DFT results

Calculations on cubic Te (space group Pm-3m, cubic) with MS2 yield a density of electronic states g(E) within roughly 0.2 eV on either side of the Fermi level of 0.588 states/eV per atom and a ⟨v$_{F}$⟩ of 15.29 10⁵ m/s.